Simulation summary

We ran PBE0-D3(BJ) on the gas-phase reaction AlH2(OtBu) → AlH(OtBu) + H and found that its Al-L bond length in the reactant (L = leaving ligand, bound through H) is 1.584 angstrom, its summed Wiberg-Mayer bond order to the departing ligand is 0.88, its relaxed force constant of the breaking bond is 210 N/m, its net Bader charge on the leaving group in the reactant is -0.74 e and its electronic dissociation energy to unrelaxed fragments is 347 kJ mol⁻¹.